Calculated properties

According to r²SCAN, a (100)-oriented surface of AgBaO3Y (P2_1/m, #11) (Ba-terminated, with O beneath, from the bulk band edges) has an ionization potential of 1.97 eV.

According to r²SCAN, a (001)-oriented surface of GeMgSr (Pnma, #62) (Sr-terminated, with Ge beneath, from the bulk band edges) has an ionization potential of 2.12 eV.

At the HSE06 level, a (11-20)-oriented surface of AsInOSr (P6_3mc, #186) (AsInOSr-terminated, with AsInOSr beneath, from the bulk band edges) shows an ionization potential of 4.53 eV.

At the HSE06 level, a (211)-oriented surface of Cu5O13Sc5 (P1, #1) (O-terminated, with O and 3 O beneath, from the bulk band edges) shows an ionization potential of 5.72 eV.

At the HSE06 level, the (11-1) surface of Ba2LaNbO6 (C2/m) (ending in O over 2 Ba, from the bulk band edges) shows an ionization potential of 4.70 eV.

According to r²SCAN, a (100)-oriented surface of O5Sn2Zn (Cmcm, #63) (O5Sn2Zn-terminated, with O5Sn2Zn beneath, from the bulk band edges) has an ionization potential of 6.28 eV.

According to r²SCAN+rVV10, a (001)-oriented surface of ordered CuGaTe1.5Se0.5 (C2, #5) (Te-terminated, with Ga beneath, from the bulk band edges) has an ionization potential of 4.90 eV.

At the HSE06 level, a (11-20)-oriented surface of ClCu3S3Te (R3m, #160) (CuTeSCl-terminated, with Cu beneath, from the bulk band edges) shows an ionization potential of 6.16 eV.

At the r²SCAN level, a (211)-oriented surface of Cu2LuO4 (I4_1/a, #88) (Cu-terminated, with O beneath, from the bulk band edges) shows an ionization potential of 4.67 eV.

According to r²SCAN, the (110) surface of Bi2MgO6 (P42/mnm) (ending in 3 O over Bi4Mg2O6, from the bulk band edges) has an ionization potential of 7.91 eV.

At the HSE06 level, a (001)-oriented surface of BaCsLiO7P2 (P2_1/c, #14) (Cs-terminated, with O beneath, from the bulk band edges) shows an ionization potential of 6.35 eV.

At the HSE06 level, a (0001)-oriented surface of La4O12Ti3 (R-3, #148) (La-terminated, with 3 O beneath, from the bulk band edges) shows an ionization potential of 6.18 eV.